freestanding (11-20)-oriented α-Al$_{2}$O$_{3}$ (corundum structure, R-3c) film 6 cation layers thick, indexed with a = 4.8 Å, b = 4.8 Å, c = 13.0 Å, 1 × (O → 2 Cl) per 36 Å² surface cell on each side by r2SCAN+rVV10 (remark: not checked against measurements; the k-mesh can miss a band edge) -> E$_{ea}$ relative to the bulk conduction-band edge (mean of both sides) 1.15 eV
slab model of the orthorhombic Pca21 Hf$_{0.5}$Zr$_{0.5}$O$_{2}$ (101) surface (free-standing, 8 cation layers), polar axis along c, alternating Hf and Zr planes, 3 HCl adsorbed per 37 Å² surface cell on each side by one-shot HSE06 on r2SCAN+rVV10 orbitals and geometries (remark: not checked against measurements; it may have no barrier to the lower form; sensitive to the arrangement of H; only metastable; the k-mesh can miss a band edge) -> χ (bulk CBM, P⁺ surface) 3.55 eV, electron affinity (EA) based on the bulk conduction band edge, on the face with negative polarisation charge 4.04 eV